Computed values

[r2SCAN] bixbyite In2O3 (Ia-3), Al on In's site next to Zr on In's site, charge +1, on the In site with 6 O at 2.18 Å and the In site with 6 O at 2.13 to 2.23 Å, atom: O with 1 Al at 2.03 Å, 1 Zr at 2.08 Å and 2 In at 2.30 to 2.32 Å, 2.0 Å from the defect: ground-state Bader charge of O = -1.40 e, change in O Bader charge relative to the perfect crystal = -0.11 e
[r2SCAN] sapphire (Al2O3), carbon-on-oxygen substitution: closest carbon–oxygen distance, charge state +6 = 1.18 Å, displacement of C from the lattice site in charge state +6 = 2.15 Å, closest carbon–oxygen distance, charge state +5 = 1.25 Å, displacement of C from the lattice site in charge state +5 = 1.66 Å